Formula  Symmetry  Method  Remark  Energy relative to the composition-weighted average of RhAl<sub>2</sub>Cu<sub>2</sub> and AgAl<sub>2</sub>Cu<sub>2</sub> in their P4/m forms [meV atom⁻¹]
AgRhAl4Cu4  P4/m  PBEsol  doubtful: the cell and its end members may not have kept one structure  -92.00